r2SCAN with half a core hole predicts that an O atom (neighbours Ga at 2.11 Å (which has 5 O), In at 2.16 Å (5 O), In at 2.18 Å (5 O), In at 2.20 Å (6 O); 3.09 Å from the defect) at an O vacancy (charge +2; the missing O was bonded to 1 Ga and 2 Zn; nearest metals Zn at 2.1 Å, Ga at 2.1 Å, Zn at 2.9 Å, In at 2.9 Å and Ga at 3.1 Å) in amorphous InGaZnO4 (cooled at 3 K/ps) (1 eV broadening, energy scale calibrated to ZnO's measured peak) (remark: such values missed their lab check; a learned potential made the glass; includes a lasting rearrangement of the glass) has an O K-edge XANES onset energy at σ = 0.25 Mb of 531.41 eV, a spectral centroid E_c of the oxygen K-edge absorption in the range 528 to 548 eV of 538.64 eV, an energy position of peak 1 of 3 in the O K-edge X-ray absorption near-edge structure of 533.4 eV, an E_peak (O K-edge XAS, 2nd of 3 peaks) of 539.5 eV and an O K-edge photoabsorption peak location (no. 3 of 3) of 546.8 eV.